First-principles data

According to MACE-MPA-0+D3(BJ) (machine-learned potential), aluminum orthotantalate (I4_1md, #109) has a ΔE relative to Pbcn of 28.15 meV atom⁻¹.
At the PBE+U level, NbVS5 (Pmn21) (remark: doubtful) shows a hole effective mass (harmonic mean over directions) of 0.890 m_e.